| formula | space group | case | theory | vacuum work function [eV] |
|---|---|---|---|---|
| Nb2N3 (001) | P-4m2 | - | GGA-PBEsol | 5.35 |
| Zr2W3Re | P63/mmc | (21-30) surface | r²SCAN | 3.93 |
| AcSi3 | R-3m | (01-15) surface | r²SCAN | 3.66 |
| TbIr2P | Pnma | (201) surface | r²SCAN | 3.90 |
| Pd5Ba6 (0001) | R-3 | - | r²SCAN | 2.16 |
| Y2La3Ge3 (0001) | P6_3/mcm | - | r²SCAN | 2.44 |
| Mg2PdAu5Zn2Al2 | P-3m1 | (11-20) surface | r²SCAN | 4.48 |
| GaTaZr2 (111) | Fm-3m | - | r²SCAN | 3.63 |
| Ni2La2S (01-15) | R-3m | - | r²SCAN | 2.82 |
| Hf16AgC12S8 | P-3m1 | (0001) surface | r²SCAN | 5.11 |
| Nb6O (101) | C2/m | - | r²SCAN | 3.56 |
| Ba2O | Ibam | (010) surface | r2SCAN+rVV10 | 2.47 |